Simulation summary

Q: What does r2SCAN+rVV10 give for a surface Ti atom (bonded to 9 Ti, and to O and C of the adsorbate; level with the adsorbate-free surface's top heavy atom; one of 3 alike) beside reacted acetic acid (split into C2H3O (on Ti) and OH (on Ti)) on Ti(0001) (clean surface) (coverage = 0.84/nm2) (remark: other products may be lower)?
A: The d_min(Ti–Ti) is 2.77 Å, the longest Ti–Ti bond is 3.04 Å, the surface–adsorbate Ti–O bond length is 2.11 Å and the surface–adsorbate Ti–C bond length is 2.22 Å.